solid C24H54O3Si3 (SMILES CC(C)(C)[Si]1(C(C)(C)C)O[Si](C(C)(C)C)(C(C)(C)C)O[Si](C(C)(C)C)(C(C)(C)C)O1), molecular crystal, space group R-3c, 2 formula units per primitive cell by rev-vdW-DF2 → mean Si-O bond length 1.674 Å, mean Si-C bond length 1.922 Å, shortest intermolecular C···H distance 2.70 Å, shortest intermolecular H···H distance 2.39 Å, shortest intermolecular C···C distance 3.73 Å
solid C12H28O4Si (SMILES CC(C)O[Si](OC(C)C)(OC(C)C)OC(C)C), crystal of discrete molecules packed in I41/a, 2 f.u. in the primitive cell by rev-vdW-DF2 → mean Si-O bond length 1.641 Å, shortest intermolecular H···H distance 2.34 Å, shortest intermolecular C···H distance 2.91 Å, shortest intermolecular O···H distance 2.67 Å